Simulation summary

Task: estimate the DFT-r2SCAN result for the (21-30) surface of wurtzite aluminum phosphide (P6₃mc) (outermost layer AlP, subsurface AlP).
Answer: surface energy 0.96 J/m²

Task: estimate the DFT-r2SCAN result for the (010) surface of Mg₈IrAu₂ (C2/m) (outermost layer Mg₈IrAu₂, subsurface Mg₈IrAu₂).
Answer: surface energy 0.99 J/m²

Q: What does DFT-r2SCAN give for the (010) surface of sodium orthoantimonate (P2/c) (outermost layer Na, subsurface Na and 2 O)?
A: The surface energy is 0.71 J/m².

Task: estimate the DFT-r2SCAN result for the (001) surface of lithium cuprate (C2/m) (outermost layer Li, subsurface O).
Answer: surface energy 0.64 J/m²

Task: estimate the DFT-r2SCAN result for the (10-10) surface of Nb₂Mn₃Ni (P6₃/mmc) (outermost layer Mn, subsurface 2 Nb).
Answer: surface energy 2.16 J/m²

Q: What does DFT-r2SCAN give for the (10-10) surface of SrInAsO (P6₃mc) (outermost layer half a plane of In₂O₂, subsurface SrAs)?
A: The surface energy is 0.63 J/m².

Q: What does DFT-r2SCAN give for the (021) surface of Ba₂Au₃ (Cmcm) (outermost layer BaAu, subsurface Au)?
A: The surface energy is 0.66 J/m².

Q: What does DFT-r2SCAN give for the (100) surface of B19 TiPd (outermost layer TiPd, subsurface TiPd)?
A: The surface energy is 1.76 J/m².